Simulation summary

Within vdW-DF-C09, hexagonal ScIrGa in P-62m (remark: doubtful: it includes the strain energy of another functional's geometry) is found to have a formation energy per atom of -0.8 eV/atom.
Within MACE-MPA-0 (machine-learned potential), orthorhombic PtAl₃ in Pnma is found to have a formation energy per atom of -0.7 eV/atom.